{"compound": "Ce₂O₂S", "space_group": "P-3m1", "method": "vdW-DF2", "total magnetic moment per atom [Bohr magnetons per atom]": 0.40}
{"compound": "Co₅Fe₃(11-20) slab", "space_group": "P3m1", "system": "film 4.9 angstroms in thickness", "method": "PBEsol", "remark": "doubtful: the cells may differ in a second way, such as a distortion that only some of them made, so their differences needn't come from the stated change", "total magnetic moment per atom [Bohr magnetons per atom]": 2.11}
{"compound": "MgVCo2", "space_group": "P4/mmm", "system": "(110) surface, 6.1 Å film", "method": "r2SCAN", "remark": "doubtful", "total magnetic moment per atom [Bohr magnetons per atom]": 0.21}
{"compound": "NiSr₂O₃Cl", "system": "thin (100)-oriented layer, about 8 Å thick, with manganese in place of the outermost nickel", "method": "r2SCAN", "total magnetic moment per atom [Bohr magnetons per atom]": 0.36}
{"compound": "ZnReF6", "space_group": "R-3", "system": "(11-20) surface, 10.3 Å film", "method": "HISS", "total magnetic moment per atom [Bohr magnetons per atom]": 0.38}
{"compound": "PdCo₅Fe(11-20) slab", "space_group": "R3m", "system": "film 6.3 angstroms in thickness", "method": "r2SCAN", "total magnetic moment per atom [Bohr magnetons per atom]": 1.79}
{"compound": "orthorhombic perovskite FeNaF₃(100) slab", "system": "film 5.7 angstroms in thickness", "method": "HSE06", "total magnetic moment per atom [Bohr magnetons per atom]": 0.80}
{"compound": "Ni₄PdFe(110) slab", "space_group": "C2/m", "system": "film 12.8 angstroms in thickness", "method": "PBEsol", "total magnetic moment per atom [Bohr magnetons per atom]": 0.96}
{"compound": "NbTaFeO₆", "space_group": "Cm", "method": "HSE06", "total magnetic moment per atom [Bohr magnetons per atom]": 0.44}
{"compound": "GaMn₄C₂As(11-20) slab", "space_group": "P-6m2", "system": "film 5.8 angstroms in thickness", "method": "HSE06", "total magnetic moment per atom [Bohr magnetons per atom]": 1.46}
{"compound": "tetragonal WCoSr₂O₆(100) slab", "system": "film 11.0 angstroms in thickness", "method": "PBEsol", "remark": "not the ground state", "total magnetic moment per atom [Bohr magnetons per atom]": 0.30}
{"compound": "EuRbS₂", "space_group": "R-3m", "method": "PBEsol+SOC", "total magnetic moment per atom [Bohr magnetons per atom]": 1.49}